Simulation summary

Calculations on monoclinic VPtTe$_4$ [P2/m] (+2% biaxial strain in the (001) plane) with vdW-DF-cx yield a calculated band gap of 0.0 eV.
Calculations on beta-CrPO4 [Cmcm] (+3% biaxial strain in the (001) plane) with r²SCAN (remark: not the ground state) yield a net moment of 0.5 μB per atom.
With mBJ, we obtain for monoclinic LuScSi$_2$O$_7$ [C2/c] (C2 order with 33% unlike pairs) (remark: doubtful) a mean electron mass of 8.49 electron masses.
Calculations on HfPtSi [F-43m] with PBEsol yield a calculated band gap of 1.3 eV.
With r2SCAN+D4, we obtain for MgCd2SeTe2 [Cm] (+1.5% uniaxial strain along [010]) an energy relative to the unstrained cell of 0.877 meV/atom and a uniaxial stress, positive in tension of 0.599 GPa.
With PBEsol, we obtain for In4GaSb3N2 [Imm2] an energy of formation of 0.1 eV per atom.
Calculations on trigonal HfZrVN$_3$ [P3m1] with PET-OMat-S (machine-learned potential) yield a shear modulus (Hill average) of 131.6 GPa, a Young's modulus (Hill average) of 332.1 GPa, an elastic constant C11 of 384.4 GPa, an elastic constant C12 of 139.7 GPa, an elastic constant C13 of 165.3 GPa and an elastic constant C33 of 384.5 GPa.
With PBEsol, we obtain for MnCo6Pt [P4/mmm] (remark: doubtful) a density of states within about 0.2 eV of the Fermi level of 1.135 states/eV per atom, a spin polarisation near the Fermi level of -54.08 % and a largest spin moment on one atom of 2.492 μB.